crystal & symmetry & functional & result \\
\hline
Sn2Bi & Fmmm & r²SCAN+rVV10 & mean Bader basin volume (Sn) 27.9 Å³; mean Bader basin volume (Bi) 32.6 Å³ \\
rhombohedral NiCoLa$_{2}$ & R3m, No. 160 & r²SCAN+rVV10 & plasma frequency 2.23 eV; rms Fermi velocity 2.30 ×10⁵ m/s; resistivity times mean free path 24.7 ×10⁻¹⁶ Ω m²; lowest plasma frequency 1.84 eV; highest plasma frequency 2.40 eV; resistivity times mean free path along best axis 21.7 ×10⁻¹⁶ Ω m² \\
trigonal Hf$_{2}$LaBa$_{3}$O$_{9}$ & P$\bar{3}$m1, No. 164 & r²SCAN & electrons per atom (filled shells, Hf 5d) 1.8; band centre from the Fermi level (filled shells, Hf 5d) -2.59 eV; electrons per atom (filled shells, O 2p) 5.0; band centre from the Fermi level (filled shells, O 2p) -1.50 eV \\
monoclinic Ce$_{2}$Li$_{3}$NaSe$_{6}$ & C2/m, No. 12 & r²SCAN & electron density of states mass 45 m_e; effective density of conduction states at 300 K 7.6e+21 per cm³; distance to the next conduction band 0.00 eV; hole mass 1.2 m_e; hole density of states mass 3.7 m_e; effective density of valence states at 300 K 1.8e+20 per cm³ \\